DFT results

isolated Mo adatom on Cu(100); RPBE (remark: the same calculation in r2SCAN+rVV10 missed its lab check on barriers); adatom migration barrier for hopping in the most favourable direction: 0.447 eV; surface exchange barrier: 0.703 eV
gas-phase dissociative ionization e⁻ + HfF3(NMe2) → HfF2(NMe2)⁺ + F + 2 e⁻; CCSD(T)//ωB97X-D3(BJ) (remark: not checked against measurements); thermochemical threshold at 0 K: 13.72 eV
amorphous oxide with a metal composition of In:Ga:Zn = 5:1:3, Ga atom (bonded to 4 O at 1.82 to 1.88 Å) (the lower in coupling of 2 such), defect-free, quenched sample 1; r²SCAN with semicore states (remark: such values missed their lab check; a learned potential made the glass); quadrupole interaction constant C_Q of the ⁷¹Ga nucleus: -14.9 MHz
NiSi2 (nickel disilicide), {100}-microfaceted close-packed step (A step) on the (111) surface, fluorite structure, unreconstructed, terrace ending in a whole Si-Ni-Si layer, one layer high, from the vicinal (223) surface with terraces 15.4 Å wide, lowest-energy edge termination in PBEsol at midway chemical potentials, whose least coordinated atom is Si with 5 neighbours, stoichiometric; PBEsol (remark: such dipoles came out smaller than the few measured ones); step dipole per period along the edge (positive values lower the work function): -0.320 D
amorphous InGaZnO4, O atom (bonded to 2 In and 1 Ga; 3.82 Å from the defect) at an O vacancy holding one H (charge +1; as H on metal; the missing O was bonded to 3 In; nearest metals In at 2.0 Å, In at 2.1 Å, In at 2.3 Å, Zn at 3.1 Å and In at 3.1 Å); LAK on r²SCAN geometries (remark: such values missed their lab check; a learned potential made the glass); ¹⁷O quadrupolar coupling constant C_Q: 4.83 MHz
low quartz (silicon(IV) oxide), vacancy-tin pair (v_O–Sn_Si), net spin 1 μB at charge +1 and 0 μB at charge 0; HISS (remark: one charge is never the lowest (negative U); such values missed their lab check); reorganization energy in charge state +1, from the optimized geometry of charge state 0: 2.35 eV; reorganization energy in charge state 0, from the optimized geometry of charge state +1: 2.60 eV
an isolated pair of neutral Xe and Bi atoms, lowest electronic state found, positive if the Bi end is positive; scalar-relativistic r²SCAN; electric dipole moment at an internuclear distance of 0.9 Å: 0.49 D; electric dipole moment at an internuclear distance of 1 Å: -0.92 D; electric dipole moment at an internuclear distance of 1.1 Å: -1.74 D; electric dipole moment at an internuclear distance of 1.2 Å: -2.30 D; electric dipole moment at an internuclear distance of 1.3 Å: -2.72 D; electric dipole moment at an internuclear distance of 1.4 Å: -3.04 D
a Si dangling bond (backed by two Si and one O) with added H near the interface of Al2O3 on Si(001), 0.6 Å into the Si from interface 1, the upper (001) face of Si against Al2O3; r²SCAN (remark: one site in one model; a lower structure may be missing; the same calculation in HSE06 missed its lab check); E_bind of H (isolated-atom reference, positive = stable against loss of the atom), same charge 0 with and without the atom: 3.43 eV; binding energy referenced to a single H atom in vacuum (p-type limit with EF at the Si VBM, positive for exothermic binding): 3.10 eV; energy required to remove H as a free atom with EF at the center of the Si bandgap: 3.43 eV; H detachment energy to a free atom (electron chemical potential at the Si conduction band bottom, positive if bound): 3.34 eV
polar o-phase (Pca21) Hf0.5Zr0.5O2 (001) film with 6 layers of metal ions and vacuum on both sides, polar axis c, Hf and Zr in alternate planes, with 3 H2O taken up on each face and 1 × (H⁺ taken off on the positive face and H⁺ added on the negative face) per 26 Å² cell; PBEsol on r²SCAN+rVV10 geometries (remark: not checked against measurements); surface energy per unit area (mean of both faces, relative to the crystal and free H2O at 0 K): -0.66 J m⁻²; relative energy ΔE taking the bulk m-phase (P21/c) and isolated H2O at 0 K as zero: -124.4 meV per cation; energy of the parent bulk crystal relative to the bulk monoclinic (P21/c) phase: 55.8 meV per cation
hydrolytic ring opening of the silicon nitride model cluster Si(NH2)2NH(SiH2NH)2 at the Si–N bond of Si(NH2)2-NH with H3PO4 assistance in aqueous solution, 3 further explicit waters, etchant at 1 mol/L, associative path; LC-ωPBE-D3(BJ)/SMD//B3LYP-D4 (remark: this method missed its lab check); ΔGRC relative to isolated reactants (T = 25 °C): -23.7 kJ/mol; ΔG‡(TS1) vs. separated reactants (Si–O formation, 25 °C): 17.5 kJ/mol; free energy of intermediate 1 (adduct) at 25 °C with respect to the separated reactants: 3.2 kJ/mol; ΔG of the second intermediate vs. separated reactants (adduct, 25 °C): -46.1 kJ/mol; free energy of the H-transfer transition state TS3 relative to the isolated reactants at 25 °C: -27.0 kJ/mol; free energy of adduct intermediate IM3 with respect to the isolated reactants at 25 °C: -38.6 kJ/mol
CH2CH2I on the (110) surface of molybdenum; rev-vdW-DF2 (remark: this method missed its lab check; some starts fell apart, so it may be short-lived); E_f [CH4(g)/HI(g)/H2(g) reference]: 0.86 eV
amorphous oxide with a metal composition of In:Ga:Zn = 4:2:3, In atom (bonded to 6 O; 3.47 Å from the defect) at interstitial H (charge -1; as a hydroxyl; nearest metals In at 2.6 Å, In at 2.8 Å, Zn at 2.8 Å, In at 2.9 Å and Zn at 3.0 Å); r²SCAN (remark: such values missed their lab check, which had only other elements; a learned potential made the glass; it may ionize in a larger cell; metals trap two of the electrons, and in HSE06 such forms are almost never as stable as charge +1); ¹¹⁵In nuclear quadrupole coupling constant (C_Q): -197 MHz; asymmetry ηQ of the quadrupole coupling tensor: 0.53
amorphous InGaO_x (In/Ga = 3/1), In atom (with a share of the trapped electrons; neighbours O at 2.05, 2.12 and 2.13 Å; nearest metal In at 2.84 Å; 2.87 Å from the defect) at interstitial H (charge -1; as a hydroxyl; nearest metals In at 2.6 Å, In at 2.7 Å, In at 2.8 Å, In at 2.9 Å and In at 3.1 Å); r²SCAN ΔSCF (remark: not checked against measurements; a learned potential made the glass; it may ionize in a larger cell; metals trap two of the electrons, and in HSE06 such forms are almost never as stable as charge +1; without the cell's charged background, about 0.2 eV higher per unit of positive charge); indium 3d core-level binding energy minus its mean value in the film without defects: -0.54 eV
Pt(CH3)2(cod) adsorbed on Si-terminated PtSi(011) (axes b < a < c), cod: 1,5-cyclooctadiene; detailed balance with unit sticking on r²SCAN+rVV10//rev-vdW-DF2 (remark: the same calculation in rev-vdW-DF2 missed its lab check on binding energies); lg(k_des/s⁻¹) at T = 200 °C: -7.5; lg(k_des/s⁻¹) at T = 300 °C: -3.0; lg(k_des/s⁻¹) at T = 400 °C: 0.2
hydroxylated α-Al2O3(0001), with 15.3 bridging OH per nm², band of the rock of CH3 bonded to Si (mixed with the bend of OH bonded to two Al; the 2nd highest in wavenumber of 3 such; 2 modes per cell) at the reacting site after the step O-H* + SiMe3Cl → O-SiMe3* + HCl, 1.4 nm² cell; r²SCAN+rVV10 (remark: not checked against measurements; the product may have lower forms); surface-normal component of the infrared intensity per cell: 10 km/mol
clean Ru(0001), N atom (in C8H24N4Ta; bonded to 2 C and Ta, and to Ru of the surface; N-C 1.46 Å, N-Ta 2.32 Å, N-surface Ru 2.15 Å) of reacted Ta(NMe2)5 (split into C8H24N4Ta (on Ru) and C2H6N (on Ru)), coverage 0.99 per nm²; r²SCAN ΔSCF on r²SCAN+rVV10 geometries (remark: its lab check passed, but had no case like this; other products may be lower); N 1s binding energy (referenced to the Fermi level, calibrated to one measured line): 398.52 eV
a shorted capacitor of tetragonal (P4mm) BaTiO3 (001) between Ir-ended IrAl(001) electrodes, 16 cation planes thick, ending in TiO2 below and BaO above, CsCl-type IrAl strained to fit the film, abrupt single-domain model, polarized toward the top interface, at the interface that the polarization points away from; r²SCAN+rVV10 (remark: not checked against measurements; the electrode is strained by up to 6.2%); distance along the interface normal from the film's last cations to the 1st electrode layer: 2.14 Å; Δz_buckling (first electrode layer): 0.00 Å; QTAIM charge per unit area on the closer half of the electrode: 1.69 e/nm²; mean Bader charge on the outermost oxygen atoms of the film: -1.16 e; largest outward offset of the film's O from its terminal cation layer: 0.08 Å
amorphous oxide with a metal composition of In:Ga:Zn = 2:1:1, O atom (bonded to 1 In and 2 Ga; 2.78 Å from the defect) at an O vacancy holding two H (charge 0; as two H on metals; the missing O was bonded to 1 In, 1 Ga and 2 Zn; nearest metals In at 1.9 Å, Ga at 2.0 Å, Zn at 2.1 Å, Zn at 2.2 Å and Zn at 3.6 Å); r²SCAN (remark: not checked against measurements; a learned potential made the glass; with the core hole its sign may differ); initial-state O 1s core-level binding energy shift relative to the O average in the defect-free film: -0.14 eV; initial-state O 1s core-level binding energy shift relative to the same atom in the defect-free structure: -0.05 eV
InP (indium monophosphide) in F-43m, cubic, in biaxial tension in (100), equal strains in the plane, free along its normal; PBEsol; true stress averaged over the two in-plane directions at ε_biax = 0.8%: 0.70 GPa; true stress averaged over the two in-plane directions at ε_biax = 2%: 1.67 GPa; true stress averaged over the two in-plane directions at ε_biax = 4%: 3.13 GPa; true stress averaged over the two in-plane directions at ε_biax = 6%: 4.40 GPa; true stress averaged over the two in-plane directions at ε_biax = 8%: 5.53 GPa; true stress averaged over the two in-plane directions at ε_biax = 10%: 6.50 GPa
gaseous SiH2(PMe3), name: dihydrido(trimethylphosphine)silicon; ωB97M-V//ωB97X-D3(BJ) (remark: not checked against measurements); IP_vert: 7.37 eV; adiabatic IE: 6.70 eV
thiophene adsorbed on W(110), with half a layer of O in threefold hollows (2×1), coverage 0.88 per nm², intact; r²SCAN+rVV10; deformation energy of the surface: 0.14 eV; E_def(adsorbate): 0.02 eV; interaction energy between the deformed adsorbate and the deformed surface: -0.96 eV; nonlocal correlation contribution to the adsorption energy (dispersion): -0.47 eV
gas-phase silylation MoH2Cp2 + SiH2Cl2 → MoH(SiHCl2)Cp2 + H2; ωB97M-V//ωB97X-D3(BJ) (remark: not checked against measurements); activation enthalpy at 298 K relative to the separated reactants on the singlet surface: 158.8 kJ/mol
a-HfO2 with an OH site density of 6.7 sites/nm², reaction C4H12NOSi* + H2 → C4H13NOSi + H* at a full inhibitor layer of bis(dimethylamino)dimethylsilane (bound by SiMe2(NMe2)2 + H* → SiC4H12N* + C2H7N; 1.7 per nm²), 1.19 nm² cell, gas at 10 Pa; transition-state theory on rev-vdW-DF2//r²SCAN+rVV10 (remark: r2SCAN+rVV10 missed its lab check on layers' densities and losses; one patch of a glass that a learned potential made); Arrhenius activation energy of the reaction from the adsorbed state at 250 °C: 1.45 eV; log10[k(250 °C)/s⁻¹] for the adsorbed precursor state reacting: -5.2; common logarithm of the rate coefficient for the reverse process (per second) at 250 °C: 9.0; EA (Arrhenius) for volatile product desorption at 250 °C: 1.33 eV; log10[k_des(product) (s⁻¹)] at 250 °C: 6.5; log10 of the probability of reaction per gas-surface collision at 250 °C: -19.9
gaseous AsI, name: arsenic monoiodide; r²SCAN-D4//ωB97X-D3(BJ) (remark: not checked against measurements); IP_vert: 8.51 eV; adiabatic IE: 8.49 eV; electron affinity (adiabatic): 1.43 eV